Calculated properties

OH-terminated amorphous SiO2 (4.1 OH nm⁻²), etch step (*O)3SiF + CF4(g) → (*O)2SiF2 + *OCF3 (CF4 breaking the Si-O back bond), reacting Si: initial d(Si-F) = 1.56 Å, d(Si-O) = 1.61, 1.62, 1.63 Å, 1.63 Å bond broken, 1.45 nm² supercell / r2SCAN+rVV10 (remark: not checked against measurements; one patch of a glass that a learned potential made; one site of one small amorphous model; the surface is metastable, as it has a lower form) / adsorption energy before reaction (negative if bound): -0.61 eV / reaction energy (from the separated reactants to the product): -1.74 eV
am-InGaZnO4, O atom (neighbours Ga at 1.87 Å (which has 4 O), Zn at 1.88 Å (4 O), Zn at 1.92 Å (3 O); 2.94 Å from the defect) at an O vacancy (charge +1; the missing O was bonded to 3 In and 1 Zn; nearest metals In at 1.8 Å, Zn at 1.9 Å, In at 2.5 Å, In at 2.6 Å and Ga at 3.5 Å) / LAK on r2SCAN geometries (remark: not checked against measurements; a learned potential made the glass; this form is never the stable one in HSE06) / isotropic ¹⁷O hyperfine coupling: -54.0 MHz / principal ¹⁷O hyperfine value (smallest in size): -43.9 MHz / principal ¹⁷O hyperfine value (middle in size): -44.2 MHz / principal ¹⁷O hyperfine value (largest in size): -73.8 MHz
loss of a C atom from CH2C(C)O* to the Rh(111) surface, leaving CH2CO* + C* / RPBE//rev-vdW-DF2 (remark: not checked against measurements) / reaction energy (each species adsorbed separately): -0.27 eV
α-phase Al2O3(0001) surface after hydroxylation, with an areal density of bridging OH of 15.3 nm⁻², reaction O-H* + ZrCp(NMe2)3 → O-Zr(C5H5)(NMe2)2* + HNMe2 (first ligand exchange), lateral cell area of 1.37 nm² / RPBE//r2SCAN+rVV10 (remark: not checked against measurements) / adsorption energy before reaction (negative if bound): 0.78 eV / reaction energy (from the separated reactants to the separated products): 0.82 eV / reaction energy (from the separated reactants to the separated products, at the best site found): 0.82 eV / reaction energy (from the separated reactants to the adsorbed products, before desorption): 2.21 eV
isolated slab of 4 cation layers cleaved from bulk rutile GeO2 (P42/mnm) along the (110) plane, 2×1 cell, with 2 × (O replaced by 2 F) on each face per 36 Å² cell / r2SCAN+rVV10 (remark: the same calculation in HSE06 missed its lab check; the k-mesh can miss a band edge) / ionisation energy (from the bulk band edge, mean of both faces): 9.67 eV
dissociation step *CHCHCH → *C2H2 + *CH on the (100) facet of TiN terminated by both N and Ti / harmonic transition-state theory on RPBE//rev-vdW-DF2 / log10 of the forward rate constant in s⁻¹ (200 °C): -12.1 / log10 of the forward rate constant in s⁻¹ (300 °C): -7.9 / log10 of the forward rate constant in s⁻¹ (400 °C): -4.9 / log10 of the backward rate constant in s⁻¹ (300 °C, per site at unit coverages): 9.2
amorphous TiO2 with 4.1 OH per nm², tricarbonyl(trimethylenemethane)ruthenium adsorbed, 1.46 nm² cell / transition-state theory on r2SCAN+rVV10 (remark: not checked against measurements; one patch of a glass that a learned potential made) / Arrhenius activation energy of molecular desorption (250 °C): 0.73 eV / log10 of the prefactor of molecular desorption in s⁻¹ (250 °C): 17.2 / log10 of the rate constant of molecular desorption in s⁻¹ (150 °C): 8.5 / log10 of the rate constant of molecular desorption in s⁻¹ (250 °C): 10.2 / log10 of the rate constant of molecular desorption in s⁻¹ (350 °C): 11.3 / log10 of the rate constant of molecular desorption in s⁻¹ (450 °C): 12.1
gaseous TiCl3(hmds), hmds: bis(trimethylsilyl)amido / PBE0-D3(BJ) / dipole moment: 4.15 D / HOMO energy: -7.81 eV / theoretical HOMO-LUMO gap: 5.05 eV / zero-point energy: 614.9 kJ/mol / standard entropy at 298 K: 646 J/(mol K) / harmonic wavenumber of the strongest infrared band: 908 cm-1
rearranged, initially bare monoclinic HfO2(001) surface at an adsorbed HBr coverage of 0.9 nm⁻², A = 1.05 nm² per surface cell / HSE06//r2SCAN+rVV10 / highest occupied level of the slab's upper half (relative to vacuum): -8.33 eV / lowest unoccupied level of the slab's upper half (relative to vacuum): -2.49 eV
AlN [P63mc], hexagonal wurtzite, tensile loading parallel to [2-1-10], cell otherwise free to deform / RPBE / true tensile stress (at 1% tensile strain): 3.05 GPa / true tensile stress (at 2.5% tensile strain): 7.36 GPa / true tensile stress (at 5% tensile strain): 13.8 GPa / true tensile stress (at 7.5% tensile strain): 19.5 GPa / true tensile stress (at 10% tensile strain): 24.4 GPa / true tensile stress (at 12.5% tensile strain): 28.5 GPa
adlayer of vtms on Al-terminated θ-CuAl2(001), 1.83 nm² cell, vtms: vinyltrimethylsilane, SiC5H12 / RPBE//rev-vdW-DF2 (remark: not checked against measurements; the surface itself rearranges; a forced packing, past saturation) / mean adsorption energy per adsorbate (negative if bound) (3.3 per nm²): 0.40 eV / mean adsorption energy per adsorbate (negative if bound) (3.8 per nm²): 1.01 eV / mean adsorption energy per adsorbate (negative if bound) (4.4 per nm²): 1.89 eV
free pair of neutral tin and lutetium atoms, lowest-energy electronic state found / scalar-relativistic r2SCAN / energy of the next electron configuration found above the lowest (0.4 Å apart): 0.06 eV / energy of the next electron configuration found above the lowest (0.45 Å apart): 0.38 eV / energy of the next electron configuration found above the lowest (0.5 Å apart): 0.25 eV / energy of the next electron configuration found above the lowest (0.6 Å apart): 0.02 eV / energy of the next electron configuration found above the lowest (0.7 Å apart): 0.26 eV / energy of the next electron configuration found above the lowest (0.8 Å apart): 0.28 eV
W [Im-3m], iridium replacing tungsten at the pure edge (1/2)⟨111⟩ dislocation, b = 1/2⟨111⟩, line direction ⟨112⟩, slip plane (110), defect spacing of 7.7 Å along the line / r2SCAN on PBEsol geometries (remark: this method missed its lab check) / binding energy to the dislocation (positive if they attract): 1.62 eV
rock salt Al0.67Sc0.33N with Ca on 2.08% of the cation sites and O on 2.08% of the anion sites, stress-free, one quasi-random Al31Sc16CaN47O cell / HSE06 on r2SCAN+rVV10 geometries (remark: the same calculation in r2SCAN+rVV10 missed its lab check) / energy relative to the wurtzite phase: 123.1 meV per formula unit
fluorine-terminated bixbyite-type In2O3(111) with a F surface density of 3.4 nm⁻², reaction InH* + 2 F* → In vacancy + InHF2(g) at a top In atom (originally bonded to 3 O and 3 F), A = 1.78 nm² per surface cell / r2SCAN+rVV10 (remark: not checked against measurements; a state may be metastable) / desorption energy of the etch product: 5.07 eV
non-crystalline In–Ga–Zn oxide with [In]:[Ga]:[Zn] = 1:1:4, O atom (of a hydroxyl; neighbours Zn at 1.99 Å (which has 4 O), Zn at 2.03 Å (5 O); H at 0.969 Å; 0.97 Å from the defect) at interstitial H (charge -1; as a hydroxyl; nearest metals Zn at 2.4 Å, Zn at 2.4 Å, Ga at 3.1 Å, In at 3.4 Å and Ga at 3.4 Å) / HSE06 on r2SCAN geometries (remark: such values missed their lab check; a learned potential made the glass; metals trap two of the electrons, and in HSE06 such forms are almost never as stable as charge +1; the sign means little, as η is near 1) / quadrupole coupling C_Q of ¹⁷O: 6.84 MHz / field-gradient asymmetry η: 0.90